At the r2SCAN+rVV10 level, the etch step (*C)2(*CF)CF + F(g) → (*C)(*CF)CF2 + *C• (F• breaking the C-C back bond) on diamond(100)(2×1) with each dimer atom capped by one F (periodic surface cell, 1.01 nm² in area) shows a length of the new C-F bond in the product of 1.33 Å.